Calculated properties

At the r2SCAN+rVV10 level, In2RbCsI6 (space group R3) shows a mean atoms-in-molecules (AIM) basin volume for Cs of 43.2 Å3, a mean atoms-in-molecules (AIM) basin volume for Rb of 34.1 Å3, a mean atoms-in-molecules (AIM) basin volume for In of 22.4 Å3 and a mean atoms-in-molecules (AIM) basin volume for I of 53.2 Å3.